DFT results

r²SCAN predicts that the triclinic HgGe2O5 (011) surface (No. 2) has a surface energy σ of 0.72 J/m².
r2SCAN+rVV10 predicts that the orthorhombic TlHgCl3 (111) surface (No. 62) has a surface energy σ of 0.27 J/m².
r²SCAN gives the (20-1) surface of Hf3As (C2/c) a surface energy σ of 1.96 J/m².
r²SCAN gives the triclinic Sr6Nb2O11 (2-10) surface (No. 1) a surface energy σ of 1.02 J/m².
r²SCAN gives the rhombohedral AlSiS (0001) surface (No. 166) a surface energy σ of 0.03 J/m².
r²SCAN gives the (011) surface of CaIrCu (Imma) a surface energy σ of 1.46 J/m².
r²SCAN gives the orthorhombic Mn6Co5Ga (100) surface (No. 65) a surface energy σ of 2.17 J/m².
r²SCAN predicts that the tetragonal strontium gallium tantalate (121) surface (No. 87) has a surface energy σ of 1.31 J/m².
r²SCAN gives the cubic Nb3Ni3C (110) surface (No. 227) a surface energy σ of 2.49 J/m².
r2SCAN+rVV10 gives the orthorhombic rubidium cadmium chloride (012) surface (No. 62) a surface energy σ of 0.35 J/m².
r²SCAN gives the monoclinic Mg7Pd2Ga2 (001) surface (No. 12) a surface energy σ of 1.00 J/m².
r2SCAN+rVV10 gives the orthorhombic Sr2Sn (100) surface (No. 62) a surface energy σ of 0.67 J/m².
r²SCAN predicts that the (110) surface of Sr8Ga7 (P213) has a surface energy σ of 0.67 J/m².
r²SCAN gives the tetragonal Ti5Al2Sn (001) surface (No. 139) a surface energy σ of 1.80 J/m².
r²SCAN gives the trigonal K3BiAs6Se12 (01-11) surface (No. 147) a surface energy σ of 0.21 J/m².
r²SCAN gives the (121) surface of CaRuO4 (Pbcn) a surface energy σ of 0.63 J/m².